We ran HSE12s on the (100) surface of RbKSc2As2O (I4mm, no. 107) (8.7 Å thick film) (remark: doubtful: it includes the strain energy of another functional's geometry) and found that its γ_surf is 0.84 J m⁻².
When the (110) surface of Ta5Cu (C2/m, no. 12) (9.6 Å thick film) is calculated with SevenNet-l3i5 (machine-learned potential), the γ_surf is 2.32 J m⁻².